Computed values

PET-OMat-S (machine-learned potential) gives D022 tantalum trialuminide (I4/mmm, #139) (-1% equibiaxial strain in (100)) a softest optical mode frequency at q = 0 (negative if unstable) of 171.0 cm^-1. r2SCAN+rVV10 gives rhombohedral GeHgSe₂ (R3m, #160) a softest optical mode frequency at q = 0 (negative if unstable) of 34.67 cm^-1. PET-OMAD-S (machine-learned potential) predicts that tetragonal Pb₆CdSe₇ (I4/mmm, #139) has a softest optical mode frequency at q = 0 (negative if unstable) of -46.05 cm^-1. PBEsol predicts that tetragonal ordered Mg₀.₅Cd₀.₅Pt (I4/mmm, #139) has a softest optical mode frequency at q = 0 (negative if unstable) of 105.3 cm^-1.